Computed values

Ca2Pd4GaAs3 [P-4m2]
functional: r2SCAN
unscreened plasma energy of free electrons: 4.41 eV
least unscreened plasma energy over polarisations: 3.81 eV
lowest plasmon: 14.02 eV
plasmonic quality −ε1/ε2 at 633 nm: 0.81
sunlight absorbed by an opaque piece: 38 %
daylight through a 10 nm film: 47 %

Sr2FeGaO5 [Cmc21]
functional: r2SCAN+U
distance to the next valence band of its spin: 0.00 eV

ordered YZn2Ga0.5Al1.5 [P-4m2]
functional: r2SCAN
states at the Fermi level per eV per atom of its element (Y 4d): 0.49
states at the Fermi level per eV per atom of its element (Zn 3d): 0.010
states at the Fermi level per eV per atom of its element (Ga 4s): 0.020
states at the Fermi level per eV per atom of its element (Ga 4p): 0.17
states at the Fermi level per eV per atom of its element (Al 3p): 0.23

Cu2PdF6 [C2/c]
functional: HSE06
calculated band gap: 2.94 eV